DFT results

| compound | space group | case | functional | remark | result |
|---|---|---|---|---|---|
| MgZrSn | - | (001) thin film, ~8 Å thick, indexed on the ordered crystal's axes | TM | - | DOS within ~0.2 eV of EF 0.782 states/eV per atom |
| (110)-oriented CoNi3Cu2 surface | P4mm | 5.2 Å thick film | GAM | doubtful | DOS within ~0.2 eV of EF 1.490 states/eV per atom; degree of spin polarisation around EF -81.02 % |
| L12 Ni3Ge | Pm-3m | - | WC | - | DOS within ~0.2 eV of EF 0.599 states/eV per atom; mean Fermi speed 1.443 10⁵ m/s |
| HfGe2 | - | (100) film, about 8 Å thick | DFT (LDA) | - | DOS within ~0.2 eV of EF 0.700 states/eV per atom |
| (110)-oriented MoNi2Zn surface | P4/mmm | 7.4 Å thick film | hybrid DFT (HSE06) | - | DOS within ~0.2 eV of EF 0.419 states/eV per atom |
| Hf2In5 | - | (100) thin film, roughly 10 Å in thickness, outermost In sites occupied by Mg | DFT (r2SCAN) | - | DOS within ~0.2 eV of EF 0.707 states/eV per atom |
| PtB | P-3m1 | (10-10) surface, 8.0 Å film | r2SCAN+SOC | - | DOS within ~0.2 eV of EF 0.328 states/eV per atom |
| Mo4Rh5Zn | P4/mmm | - | DFT-PBEsol | - | DOS within ~0.2 eV of EF 0.552 states/eV per atom |
| AgSn2Bi | P21/m | - | TASK | - | DOS within ~0.2 eV of EF 0.394 states/eV per atom |
| (0001)-oriented VMo6 surface | R-3m | 6.3 Å thick film | SCAN+rVV10 | - | DOS within ~0.2 eV of EF 0.918 states/eV per atom |
| (110)-oriented YGe3 surface | Cmcm | 3.9 Å thick film | DFT-PBEsol | - | DOS within ~0.2 eV of EF 0.453 states/eV per atom |
| (100)-oriented NbSiSb surface | P4/nmm | 3.6 Å thick film | r2SCAN+SOC | - | DOS within ~0.2 eV of EF 1.074 states/eV per atom |
| (110)-oriented MgRuRhSi surface | F-43m | 10.5 Å thick film | DFT (LDA) | - | DOS within ~0.2 eV of EF 0.535 states/eV per atom |
| (010)-oriented BaCa2Au2 surface | Cmc21 | 14.6 Å thick film | mBEEF | doubtful | DOS within ~0.2 eV of EF 0.719 states/eV per atom |
| (110)-oriented TiNbMoZn surface | P4mm | 6.9 Å thick film | DFT-PBEsol | - | DOS within ~0.2 eV of EF 0.985 states/eV per atom |
| NiSi (nickel monosilicide) | P4/mmm | (101) surface, 10.1 Å thick film | DFT (LDA) | - | DOS within ~0.2 eV of EF 0.416 states/eV per atom |